Calculated properties

According to LAK + Landauer transport, the fcc Rh Σ5(001) twist GB with C solute (interstitial occupancy, solute areal density of 2.77×10¹⁴ cm⁻²) (remark: the same calculation in r2SCAN missed its lab check on pure metals' clean boundaries; may not be converged) has a solute-induced increase in specific grain boundary resistance of 0.064 fΩ m², a specific resistance of 0.439 fΩ m², a 1 − T̄ (T̄ = mean electron transmission probability) of 51.3 % and an area-normalized Landauer conductance of 1.168 ×10¹⁵ S/m². According to r²SCAN + Landauer transport, H at the Σ9 (114)[1-10] symmetric tilt grain boundary in bcc Mo (interstitial, 1.19 solute atoms per nm²) (remark: this method missed its lab check on pure metals' clean boundaries) has a solute-induced increase in specific grain boundary resistance of -0.026 fΩ m², a specific resistance of 0.864 fΩ m², a 1 − T̄ (T̄ = mean electron transmission probability) of 51.5 % and an area-normalized Landauer conductance of 0.5959 ×10¹⁵ S/m².